First-principles data

According to DFT (LDA), monoclinic silver metaborate (C2/c, monoclinic) (remark: doubtful: it includes the strain energy of another functional's geometry) has a ΔE relative to C2/m of -5.27 meV per atom.
At the DFT (LDA) level, monoclinic AlO4W (P2_1/c, monoclinic) (remark: doubtful: it includes the strain energy of another functional's geometry) shows a ΔE relative to C2/m of 126.2 meV per atom.
According to MS0, orthorhombic molybdenum diarsenide (Cmc2_1, orthorhombic) (remark: doubtful: it includes the strain energy of another functional's geometry) has a ΔE relative to C2/m of 41.45 meV per atom.
At the SCAN level, AlNbO4 (I41md) (remark: doubtful: it includes the strain energy of another functional's geometry) shows a ΔE relative to C2/m of 58.32 meV per atom.
According to r2SCAN+D3(BJ)-ATM, rhombohedral gallium sesquioxide (R3m, rhombohedral) has a ΔE relative to C2/m of 84.44 meV per atom.